Calculated properties

- Ru(0001) with a quarter monolayer of atomic oxygen adsorbed at hcp hollows in a (2×2) arrangement, C atom (in CH3; bonded to 3 H, and to Ru of the surface) of reacted HfCp2Me2 (split into C11H13Hf (on O) and CH3 (on Ru)), coverage 0.99 per nm²: r²SCAN+rVV10 (remark: other products may be lower) r(C-H) 1.09 angstrom, C(adsorbate)-Ru(surface) bond distance 2.14 angstrom, vertical distance above the highest heavy atom of the adsorbate-free surface 1.0 angstrom
- the second transition state in the aqueous cleavage of the Si-O bond of Si(OSiH3)2(CH3)-OSiH3 (a cluster model of a low-k organosilicate) by water (helped by NH4⁺), 3 further explicit waters, etchant at 1 mol/L, associative path; at this point: Si-O breaks and H transfer: ωB97M-V/SMD//B3LYP-D4 Si–O(leaving group) Wiberg bond index 0.41, IAO charge on the central Si atom 1.76 e, IAO charge on the leaving O -0.94 e